Computed values

| compound | system | theory | remark | result |
|---|---|---|---|---|
| amorphous In-Ga-O with In:Ga = 1:2 | O atom (bonded to 3 In; 3.10 Å from the defect) at an O vacancy holding one H (charge -1; as H on metal; the missing O was bonded to 3 In and 1 Ga; nearest metals Ga at 1.8 Å, In at 2.2 Å, In at 2.4 Å, In at 2.7 Å and Ga at 2.8 Å) | r²SCAN | not checked against measurements; a learned potential made the glass; metals trap two of the electrons, and in HSE06 such forms are almost never as stable as charge +1; includes a lasting rearrangement of the glass; without the cell's charged background, about 0.2 eV higher per unit of positive charge; with the core hole its sign may differ | initial-state O 1s binding-energy shift (relative to its element's mean in the defect-free film) 0.18 eV; initial-state O 1s binding-energy shift (relative to the same atom without the defect) 0.23 eV |
| hydroxylated α-Al2O3(0001), with 15.3 bridging OH per nm² | reaction O-SiH(NMe2)2* + H2O → O-SiH(NMe2)(OH)* + HNMe2 (co-reactant's ligand exchange; following O-H* + SiH(NMe2)3 → O-SiH(NMe2)2* + HNMe2; the grafted Si is bonded to one O of the surface), 1.37 nm² cell | rev-vdW-DF2//r2SCAN+rVV10 | not checked against measurements | adsorption energy before reaction (negative if bound) -0.66 eV; reaction energy (from the separated reactants to the separated products) -0.63 eV; reaction energy (from the separated reactants to the adsorbed products, before desorption) -1.26 eV; desorption energy of the gaseous product 0.63 eV |